With PET-MAD-S 1.6+D3(BJ) (machine-learned potential), we obtain for RbRhS2 (space group R3m) a B0 of 71 GPa.
With DFT-PBEsol, we obtain for Zr2CoSi2 (space group Immm) a B0 of 172 GPa.
Calculations on Ir1 Ni1 Sr1 (space group Imma) with SevenNet-0 (machine-learned potential) yield a B0 of 96 GPa.
With DFT-PBEsol, we obtain for La2 Si1 (space group Cmcm) a B0 of 46 GPa.
In experiments on Mg2GeO4 (olivine, Pnma), the bulk modulus is 120 GPa (single crystal, 298 K, adiabatic). Calculations on Mg2GeO4 (space group I-42d) with rigid-ion Morse (force field) yield a B0 of 104 GPa.
With hybrid DFT (HSE06), we obtain for Ga1 Ta1 Ti1 Zn1 (space group I-4m2) a B0 of 146 GPa.
Calculations on SrTi2Ir3 (space group P4/mmm) with DFT-PBEsol yield a B0 of 147 GPa.
Calculations on PbCd2SSe2 (space group P3m1) with MACE-MPA-0 (machine-learned potential) yield a B0 of 53 GPa.
With DFT (LDA), we obtain for Al3AsSb2 (space group Imm2) a B0 of 61 GPa.
With MACE-MPA-0 (machine-learned potential), we obtain for Co2 Mo1 (space group Cmcm) a B0 of 221 GPa.
Calculations on ordered ScSb0.25As0.75 (space group Pm-3m) with DFT-PBEsol yield a B0 of 85 GPa.
With PET-MAD-S 1.6 (machine-learned potential), we obtain for Au1 Br3 Cl1 K1 Rb1 (space group Pm) a B0 of 13 GPa.
With DFT-PBEsol, we obtain for Pt1 Rh1 Ti2 Zn2 (space group P-6m2) a B0 of 178 GPa.
Calculations on Al3 As2 Ga2 In1 P4 (space group C2) with GFN1-xTB (tight binding) yield a B0 of 68 GPa.
With DFT-PBEsol, we obtain for Ca1 Se3 Sn2 (space group Immm) a B0 of 54 GPa.
Calculations on Al1 Ga1 In1 N3 (space group P3m1) with DFT-PBEsol yield a B0 of 168 GPa.
With DFT (LDA), we obtain for Pt1 Ta1 (space group P4/mmm) a B0 of 288 GPa.
Calculations on Mn1 P1 Pd5 (space group P4/mmm) with PET-OMat-S (machine-learned potential) yield a B0 of 150 GPa.
Calculations on Al2 As1 In2 P1 Sb2 (space group Fmm2) with DFT-PBEsol yield a B0 of 57 GPa.
With PET-OMat-S (machine-learned potential), we obtain for As4 Ge1 Si1 Zn2 (space group I-42m) a B0 of 62 GPa.
With hybrid DFT (HSE06), we obtain for In2 La1 Mg2 Y1 Zn4 (space group C222) a B0 of 61 GPa.
With hybrid DFT (HSE06), we obtain for Ti3C2N (space group P-3m1) a B0 of 288 GPa.
Calculations on Li2TaNbO6 (space group P1) with MACE-MPA-0 (machine-learned potential) yield a B0 of 68 GPa.
With PET-OMat-S (machine-learned potential), we obtain for As1 Ca1 N4 P1 (space group Cc) a B0 of 72 GPa.